According to BEEF-vdW, a substitutional Pt impurity at the Ni site in hexagonal NiFe [P6_3/mmc] (sublattice concentration 1/18) (remark: doubtful) has a cell spin magnetic moment of 57.58 Bohr magnetons. According to r²SCAN+rVV10, the (010) face of monoclinic Ga4Se3Te3 [Cm] (d_slab = 6.1 Å) (remark: doubtful: it includes the strain energy of another functional's geometry) has a γ_surf of 0.48 J m-2. According to r2SCAN, the (001) surface of Ba2CaS3 [Immm] (13.0 Å film) has a γ_surf of 0.69 J m-2. According to r²SCAN+rVV10, the (10-10) surface of MnGe [P6/mmm] (15.9 Å film) has a net magnetization of 1.26 Bohr magnetons per atom. According to N12, cubic ScCoCuIn [F-43m] has a calculated bandgap energy of 0.00 eV. At the vdW-DF2 level, the (10-11) face of rhombohedral V7Co6 [R-3m] (d_slab = 8.0 Å) shows a density of states within about 0.2 eV of the Fermi energy of 1.532 states/eV per atom. According to PBEsol, cubic Sr2FeNiO6 [Fm-3m] has a density of states within about 0.4 eV of the Fermi energy of 0.566 states/eV per atom and a maximum spin magnetic moment on a single atom of 2.468 Bohr magnetons. At the MS1 level, a slab model of the (010) surface of InAuZrTe3 (~8 Å thick, indexed on the ordered crystal's axes, outermost In replaced by Tl) shows an E_vac − E_F of 3.68 eV. According to HSE06, the (0001) face of hexagonal NbNi3 [P6_3/mmc] (d_slab = 8.5 Å) has a density of states within about 0.2 eV of the Fermi energy of 0.508 states/eV per atom. According to PBEsol, a substitutional Al impurity at the Sn site in tetragonal CoPt9Sn2 [P4/mmm] (sublattice concentration 1/4) (remark: not the ground state) has a density of states within about 0.4 eV of the Fermi energy of 0.843 states/eV per atom, a spin polarisation near the Fermi level of -28.17 %, a cell spin magnetic moment of 7.393 Bohr magnetons and a maximum spin magnetic moment on a single atom of 2.230 Bohr magnetons. According to mBEEF, monoclinic Cu2HfSe3 [P2_1/m] has an electron effective mass m* of 0.53 m_e. According to LDA, a neutral C interstitial in monoclinic Si4CGe3 [C2] (cell size N_atoms = 64) has a calculated energy gap between occupied and unoccupied states of 0.180 eV. At the HSE06 level, the (11-20) face of trigonal FeCoNi2 [P-3m1] (d_slab = 3.7 Å) shows a maximum spin magnetic moment on a single atom of 3.392 Bohr magnetons. According to PBEsol, tetragonal Ti2WRu [P4/mmm] has an elastic stiffness coefficient c13 of 149.9 GPa, an elastic stiffness coefficient c33 of 341.9 GPa, an elastic stiffness coefficient c44 of 95.46 GPa, a ν_H of 0.314, an isotropic aggregate V_P of 5.670 km/s and an aggregate shear-wave velocity V_S of 2.955 km/s. According to HSE06, a neutral Te-on-Zn antisite (next to 4 Te) in Zn2SeTe [Pmm2] (24-atom cell, from the pure elements) (remark: doubtful: it includes the strain energy of another functional's geometry) has a formation energy of 3.67 eV. According to SevenNet-l3i5 (machine-learned potential), orthorhombic Hf3Co2PtGe3 [Amm2] has a θ_D^el of 281.9 K. At the r2SCAN level, Ti3MoRu2 [P4/mmm] shows a mean atomic volume of 14.8 A^3/atom. At the r2SCAN level, a neutral Ru vacancy (4-fold site) in ScRu6P4 [P-6m2] (33-atom cell, from the pure elements) shows a formation energy of 1.37 eV. At the PBEsol level, the (11-20) face of rhombohedral CoNiCu2 [R-3m] (d_slab = 7.4 Å) shows an E_vac − E_F of 4.51 eV. According to PBEsol, tetragonal SrYSb [I4/mmm] has a density of states within about 0.2 eV of the Fermi energy of 1.244 states/eV per atom. At the optB88-vdW level, the (010) face of orthorhombic BaMgAl2Si [Imm2] (d_slab = 9.2 Å) shows a calculated bandgap energy of 0.00 eV. According to N12, a neutral vacancy on the Sc sublattice (site 1 of 2) in rhombohedral Sc2PBi [R3m] (cell size N_atoms = 28) has a density of states within about 0.4 eV of the Fermi energy of 0.635 states/eV per atom. According to PBEsol, the (101) face of tetragonal Hf3RuCu2 [P4/mmm] (d_slab = 9.1 Å) has an E_vac − E_F of 4.04 eV. According to HSE06+D3, a 2D sheet of rhombohedral ScI3 (scandium(III) iodide) [R-3] (3-layer) has a cleaving energy of 0.14 J m-2. At the HSE06 level, the (100) face of orthorhombic NiAl2 [Immm] (d_slab = 6.2 Å) shows a density of states within about 0.2 eV of the Fermi energy of 0.225 states/eV per atom. At the HSE06 level, the (001) face of monoclinic ScCuSe2 [C2/m] (d_slab = 11.7 Å) shows an ionization potential (IP) of 5.32 eV. According to PBEsol, a neutral Zr interstitial in hexagonal ScZrPd4Ga2 [P-6m2] (cell size N_atoms = 32) has a density of states within about 0.4 eV of the Fermi energy of 0.521 states/eV per atom. According to PBEsol, the (100) face of tetragonal BaNiZnAs2 [I-4m2] (d_slab = 6.1 Å) has a density of states within about 0.2 eV of the Fermi energy of 0.709 states/eV per atom. According to HSE06, a substitutional Na impurity at the Al site in cubic Pt3Al [Pm-3m] (sublattice concentration 1/8) has a substitutional energy of 2.94 eV. According to LDA, rhombohedral Ge2BiGaTe5 [R3m] has a density of states within about 0.4 eV of the Fermi energy of 0.370 states/eV per atom, a Voigt–Reuss–Hill shear modulus of 15.01 GPa, a Hill Young's modulus E_H of 40.06 GPa, an elastic stiffness coefficient c11 of 70.36 GPa, an elastic stiffness coefficient c12 of 31.09 GPa and an elastic stiffness coefficient c13 of 28.75 GPa. At the rev-vdW-DF2 level, HfTiSnSe2S4 [Cm] shows a mean atomic volume of 22.7 A^3/atom. At the PBEsol level, tetragonal Au8Ge [I4/mmm] shows a bulk elastic modulus of 157 GPa.